We ran PBEsol on Si: silicon with 1 Pt and 1 H added, structure 7ee4c1 and found that its ΔE vs. initial structure is -0.04 eV.